With PET-MAD-S 1.6+D3(BJ) (machine-learned potential), we obtain for YHBr$_2$ in P6$_3$/mmc, #194 (under biaxial strain of -2.4% in the (0001) plane) (remark: without LO-TO splitting) a highest Γ-point phonon frequency of 1283 cm⁻¹.
With PBEsol, we obtain for intermetallic YMg$_5$Pd$_3$Zn$_3$ in Imm2, #44 a softest optical mode frequency at q = 0 (negative if unstable) of -29.57 cm⁻¹.
With HISS, we obtain for NiAs-type niobium(II) sulfide in P6$_3$/mmc, #194 (under biaxial strain of -1.5% in the (10-10) plane) a softest optical mode frequency at q = 0 (negative if unstable) of 164.4 cm⁻¹.
With PET-OMAD-S (machine-learned potential), we obtain for Nb2CrCu in Fm-3m a volume per atom of 15 Å³/atom.